DFT results

Formula, Case, Theory, Remark, Core-level Mg 2p3/2 binding-energy shift (relative to Mg bonded to 10 C in gaseous MgCp2) [eV], Initial-state part of the Mg 2p3/2 shift (relative to Mg bonded to 10 C in gaseous MgCp2) [eV], Final-state (screening) part of the Mg 2p3/2 shift (relative to Mg bonded to 10 C in gaseous MgCp2) [eV]
"hydroxylated MgO(111), with 13.1 bridging OH per nm²", "Mg atom (in HMgO; bonded to O, and to 3 O of the surface) of the adsorbed product of the step O-Mg(C5H5)* + H2O → O-Mg(OH)* + CpH (earlier: MgCp2 binds at O-H and loses Cp as CpH), coverage 1.09 per nm²", r²SCAN ΔSCF on r²SCAN+rVV10 geometries, not checked against measurements; the product may have lower forms, -4.29, -3.98, -0.31